Computed values

Compound & Space group & Functional & Remark & ΔE$_{mix}$ vs. P4/mmm FeNi$_{6}$Ga and P4/mmm FeNi$_{6}$Al [meV atom⁻¹] \\
\hline
Fe2Ni12AlGa & I4/mmm & LDA & doubtful: it includes the strain energy of another functional's geometry & 0.950 \\